Computed values

As measured, Cu2ZnSnS4 (kesterite, I-4) has a density of 4.56 g/cm³. CZTS (Cu2ZnSnS4) (space group Fmm2) was studied in r2SCAN meta-GGA, where its a equals 7.639 angstrom, its length of lattice vector b equals 7.641 angstrom, its unit-cell parameter c equals 10.85 angstrom, its mass per unit volume equals 4.607 g/cm^3 and its average nearest-neighbor distance equals 2.320 angstrom.